DFT results

DFT (r2SCAN) gives CaRuNiGa2 (I-4m2) a density of states within about 0.2 eV of the Fermi energy of 0.278 states/eV per atom, a directionally averaged bare plasma frequency of 2.717 eV, an ω_p (basal plane) of 3.245 eV, a ρ_0λ averaged over transport directions of 31.90 10⁻¹⁶ Ω m² and a bulk resistivity × MFP, basal plane of 22.78 10⁻¹⁶ Ω m². DFT-PBEsol gives YAg2Zn2 (I4/mmm) (-1.2% biaxial strain in the (110) plane) a density of states within about 0.2 eV of the Fermi energy of 0.534 states/eV per atom, a strain energy per atom of 2.775 meV per atom and a direction-averaged in-plane stress σ_ip (positive for tension) of -2.087 GPa. hybrid DFT (HSE06) gives Sc2Ru3Ga (Cmmm) (on the lattice of Sc2Ru3Sn) a density of states within about 0.2 eV of the Fermi energy of 0.594 states/eV per atom. optB86b-vdW predicts that LaZnSi (P63/mmc) has a density of states within about 0.2 eV of the Fermi energy of 0.750 states/eV per atom. HISS predicts that ZrNi4Au (F-43m) has a density of states within about 0.2 eV of the Fermi energy of 0.382 states/eV per atom. r2SCAN+SOC gives NbCoAg (P63/mmc) a density of states within about 0.2 eV of the Fermi energy of 0.944 states/eV per atom, a largest single-site spin moment (m_max) of 1.708 μB and a magnitude of the largest atomic orbital magnetic moment of 0.083 μB. DFT (r2SCAN) gives Ti3TaC (Pm-3m) a density of states within about 0.2 eV of the Fermi energy of 0.921 states/eV per atom. DFT-PBEsol gives La7In (Fm-3m) (+4.5% uniaxial strain along [110], other dimensions held) a density of states within about 0.2 eV of the Fermi energy of 1.358 states/eV per atom and a uniaxial tensile stress (negative in compression) of 2.580 GPa. r2SCAN-L gives SrAg2GaSn (Imm2) a density of states within about 0.2 eV of the Fermi energy of 0.478 states/eV per atom. DFT-PBEsol predicts that Ta4RhAu3 (I4/mmm) has a density of states within about 0.2 eV of the Fermi energy of 0.603 states/eV per atom. OFR2 predicts that AuAg2 (C2/m) (-2.25% biaxial strain in the (001) plane) has a density of states within about 0.2 eV of the Fermi energy of 0.255 states/eV per atom, a strain energy per atom of 9.086 meV per atom and a direction-averaged in-plane stress σ_ip (positive for tension) of -4.012 GPa. DFT (r2SCAN) gives AgNi2VS4 (P-42m) (-1.2% uniaxial strain along [110]) a density of states within about 0.2 eV of the Fermi energy of 0.532 states/eV per atom, a spin polarization around the Fermi energy of -97.28 %, a largest single-site spin moment (m_max) of 0.753 μB, a strain energy per atom of 0.208 meV per atom and a uniaxial tensile stress (negative in compression) of -0.282 GPa. LDA (VWN) predicts that LuPd2Ag (P4/mmm) has a density of states within about 0.2 eV of the Fermi energy of 0.451 states/eV per atom and a Fermi velocity averaged over the Fermi surface of 2.770 10⁵ m/s. DFT (r2SCAN) gives Ni2Co3 (R-3m) a density of states within about 0.2 eV of the Fermi energy of 0.864 states/eV per atom, a spin polarization around the Fermi energy of -69.15 % and a largest single-site spin moment (m_max) of 1.950 μB. r2SCAN-L gives AuCu6Ge (P-6m2) a density of states within about 0.2 eV of the Fermi energy of 0.320 states/eV per atom. WC gives CoGe (P6/mmm) a density of states within about 0.2 eV of the Fermi energy of 0.440 states/eV per atom. HSEsol predicts that RhPt2Sn (P4/mmm) has a density of states within about 0.2 eV of the Fermi energy of 0.477 states/eV per atom and a Fermi velocity averaged over the Fermi surface of 3.691 10⁵ m/s. hybrid DFT (HSE06) gives GdRu2 (Fd-3m) (remark: not the ground state) a density of states within about 0.2 eV of the Fermi energy of 0.568 states/eV per atom, a spin polarization around the Fermi energy of -25.75 % and a largest single-site spin moment (m_max) of 7.157 μB. DFT (r2SCAN) gives ordered Hf2CSi0.5Sn0.5 (P-6m2) a density of states within about 0.2 eV of the Fermi energy of 0.299 states/eV per atom. DFT-PBEsol gives SrCu4Ag (F-43m) a density of states within about 0.2 eV of the Fermi energy of 0.583 states/eV per atom, a Hill-averaged shear modulus G_H of 27.84 GPa, an isotropic Young's modulus in the Voigt–Reuss–Hill (VRH) scheme of 75.92 GPa, an elastic stiffness c11 of 128.5 GPa, an elastic stiffness c12 of 74.75 GPa and an elastic stiffness c44 of 28.49 GPa. DFT-PBEsol gives AuGeAs2 (C2/m) (-0.75% biaxial strain in the (010) plane) a density of states within about 0.2 eV of the Fermi energy of 0.321 states/eV per atom, a Fermi velocity averaged over the Fermi surface of 9.146 10⁵ m/s, a strain energy per atom of 0.935 meV per atom and a direction-averaged in-plane stress σ_ip (positive for tension) of -1.136 GPa. DFT (r2SCAN) gives CaCo2SiPb (I4mm) a density of states within about 0.2 eV of the Fermi energy of 0.363 states/eV per atom. BLYP predicts that BaFeRhP2 (I-4m2) (+1% uniaxial strain along [001], other dimensions held) has a density of states within about 0.2 eV of the Fermi energy of 0.437 states/eV per atom. hybrid DFT (HSE06) predicts that ScSn (Cmcm) has a density of states within about 0.2 eV of the Fermi energy of 0.445 states/eV per atom and a Fermi velocity averaged over the Fermi surface of 5.509 10⁵ m/s. LDA+U predicts that La2AgMg (Amm2) (on the lattice of Sr2AgMg) has a density of states within about 0.2 eV of the Fermi energy of 1.847 states/eV per atom and a Fermi velocity averaged over the Fermi surface of 1.703 10⁵ m/s. DFT (LDA) gives CoCu2In2 (P3m1) (at 16 GPa) a density of states within about 0.2 eV of the Fermi energy of 0.633 states/eV per atom and a largest single-site spin moment (m_max) of 0.000 μB. LDA (VWN) gives BaPdSn (P63/mmc) a density of states within about 0.2 eV of the Fermi energy of 1.048 states/eV per atom. DFT-PBEsol predicts that CaAu5 (F-43m) has a density of states within about 0.2 eV of the Fermi energy of 0.325 states/eV per atom, a directionally averaged bare plasma frequency of 4.418 eV and a ρ_0λ averaged over transport directions of 19.59 10⁻¹⁶ Ω m². BLYP predicts that ordered Sn0.375Si0.625 (R3m) has a density of states within about 0.2 eV of the Fermi energy of 0.035 states/eV per atom. M06-SX gives ordered Sn0.5Ge1.5C (P3m1) (at 7.5 GPa) a density of states within about 0.2 eV of the Fermi energy of 0.105 states/eV per atom. DFT (r2SCAN) gives Sc4TiO4 (I4/m) (on the lattice of Sc4TiN4) a density of states within about 0.2 eV of the Fermi energy of 0.641 states/eV per atom. LAK gives TiSn (P63/mmc) a density of states within about 0.2 eV of the Fermi energy of 0.490 states/eV per atom and a Fermi velocity averaged over the Fermi surface of 3.340 10⁵ m/s.